First-principles data

r²SCAN run on Li2Mn3O7 (P-1) finished: mass per unit volume = 4.12 g/cm³, signed distance to the hull of all other phases (positive above) = 17 meV per atom, crystal binding energy relative to isolated atoms = 4.86 eV atom⁻¹
r²SCAN run on Ca3Ag3GeP2 (P-62m) finished: mass per unit volume = 5.26 g/cm³, signed distance to the hull of all other phases (positive above) = -10 meV per atom, crystal binding energy relative to isolated atoms = 3.61 eV atom⁻¹, electronic DOS g(E_F) = 0.22 per eV per atom
r2SCAN+rVV10 run on Ba3Sr4O7 (R-3m) finished: incompressibility = 88 GPa
HSE06 with spin-orbit coupling where it matters, averaged at 300 K, over all directions run on zinc-blende CdTe (F-43m) finished: ⟨m_h*⟩ (HSE06) = 0.52 m0; vs experimental value: hole mass = 0.66 m_e (zincblende, 77 K)
r²SCAN run on ZnMnCr4S8 (F-43m) finished: mass per unit volume = 3.83 g/cm³, signed distance to the hull of all other phases (positive above) = 1 meV per atom, crystal binding energy relative to isolated atoms = 4.11 eV atom⁻¹
evGW0 from r2SCAN run on Y3BiS6 (P21/m) finished: smallest direct gap from eigenvalue self-consistent GW0 = 3.09 eV
r²SCAN run on Li5FePd6 (Immm) finished: mass per unit volume = 7.69 g/cm³, signed distance to the hull of all other phases (positive above) = 5 meV per atom, crystal binding energy relative to isolated atoms = 3.47 eV atom⁻¹, electronic DOS g(E_F) = 0.31 per eV per atom
r²SCAN run on La2ZrO5 (C2/c), (310)-oriented surface finished: surface energy γ = 0.75 J/m2
r²SCAN run on Ni4Cu4Zn (I4/mmm) finished: mass per unit volume = 9.25 g/cm³, crystal binding energy relative to isolated atoms = 3.96 eV atom⁻¹, electronic DOS g(E_F) = 0.622 per eV per atom
revTPSS run on Ni2Zn3Ge (Fd-3m) finished: total magnetic moment per atom = 0.00 μB/atom
r²SCAN run on MgZnSnO4 (P4122) finished: total magnetic moment per atom = 0.00 μB/atom
r²SCAN run on Ta2OsAl3 (P63/mmc) finished: total magnetic moment per atom = 0.00 μB/atom
HSE06 run on TlSeS2 (P1) finished: calculated band gap = 1.32 eV
r²SCAN run on Pr2AuP3 (Pnma), (015)-oriented surface finished: surface energy γ = 0.94 J/m2
r²SCAN run on cubic Laves phase TiCr2, Mg at infinite dilution finished: solution energy of Mg = 2.10 eV, enthalpy of dissolution per Mg atom at saturation = 2.10 eV, lattice volume change per dissolved magnesium atom = 1.3 Å3
r2SCAN+rVV10 run on Cu4Zn3Ga2 (R-3m) finished: modulus of rigidity = 37 GPa, Young's modulus = 101 GPa
r²SCAN run on Zr (Im-3m), no spin finished: mass per unit volume = 6.56 g/cm³, crystal binding energy relative to isolated atoms = 5.57 eV atom⁻¹, electronic DOS g(E_F) = 1.712 per eV per atom; vs experimental value: Zr (P63/mmc): cohesive energy = 6.32 eV per atom (0 K); Zr (hcp, P63/mmc): density = 6506 kg/m³
r²SCAN run on TiNb4In (Cm) finished: E_form = 0.00 eV atom⁻¹
r²SCAN run on ScNiIn (P-62m) finished: E_form = -0.51 eV atom⁻¹
r²SCAN run on Ti47ReIn16 (Cm) finished: E_form = -0.19 eV atom⁻¹
r²SCAN run on Zr2Zn3Al (R-3m), (01-15)-oriented surface finished: workfunction = 3.96 eV
HSE06 run on TlZnF3 (P63/mmc) finished: calculated band gap = 5.57 eV
HSE06 run on HfMoN2 (R-3m) finished: E_form = -0.94 eV atom⁻¹
r²SCAN run on La8Sc7InO24 (P-1), (02-3)-oriented surface finished: IP = 6.04 eV
r²SCAN run on Ti2Ta2C3 (C2/m), (001)-oriented surface (remark: on (001), with the saddle 0.94 eV below the gas) finished: energy barrier for dissociating gaseous H2O on the surface (r²SCAN) = 0.00 eV
r2SCAN+rVV10 run on CaCdGa (C2/m) finished: incompressibility = 53 GPa
r²SCAN run on Zr3RuSi3 (Pnma) finished: incompressibility = 167 GPa
r²SCAN run on Ta2Ni3 (P4/nmm), (113) surface, no spin finished: surface energy γ = 2.73 J/m2
r2SCAN+rVV10 run on AcMnO3 (Pm-3m) finished: E_form = -3.10 eV atom⁻¹
r²SCAN run on Mn2Pd3 (I4/mmm) finished: incompressibility = 148 GPa
HSE06+D3 run on RbTaSBr4 (C2) finished: volume per atom = 29.5 Å³/atom
DD-r2SCANH with spin-orbit coupling run on InSe3 (P1) finished: energy by which the lowest direct gap exceeds the band gap with the DD-r2SCANH functional = 0.09 eV